Computed values

According to r²SCAN, the (103) surface of YMnRuGe2 (space group I-4m2) (ending in half a plane of Mn over Ge and, on the other side, ending in half a plane of Mn over Ru) has an averaged surface energy E_surf of 1.46 J m-2 and a mean tensile surface stress τ (in-plane average) of 0.9 N/m.
According to HSE, substitutional bromine on the selenium site in Nb2Pd3Se8 (space group Pbam) (site 4h at 0.07 0.38 0.5) (remark: further charges may be stable) has a trap level Et − Ev (+/0) of 0.86 eV and a trap depth Ec − Et (+/0) of 0.14 eV.